First-principles data

| Crystal | Space group | Functional | Result |
|---|---|---|---|
| V3S | P42/nbc | r2SCAN meta-GGA | shear modulus 101 GPa; Young's modulus 262 GPa; Poisson ratio 0.30; density 6.17 g/cm³; hydrostatic bulk modulus 214 GPa; universal anisotropy index 0.22 |
| PtO₂N₂ | No. 166 | r2SCAN+rVV10 | formation energy -0.35 eV per atom |